formula & symmetry & case & method & frequency at 50% cumulative lattice thermal conductivity for 100 nm grains [cm^-1] & frequency at 90% cumulative lattice thermal conductivity for 100 nm grains [cm^-1] \\
\hline
AcBrClF & No. 160 & at 300 kelvin & r2SCAN+rVV10 & 50 & 104 \\
Co3MnTe4 & P-43m & at 300 K & r²SCAN & 39 & 83 \\